aluminum (Al) in Fm-3m, O adatom on the (111) surface, stepped (332) slab, no reconstruction, step type: B (close-packed, triangular microfacet), terrace width: 13.1 Å, coverage: 1 O per 8.5 Å of step, site: step, Al coordination: 2 edge + 1 foot by RPBE on rescaled PBEsol geometries (remark: not checked against measurements) => energy relative to the most stable terrace site 0.06 eV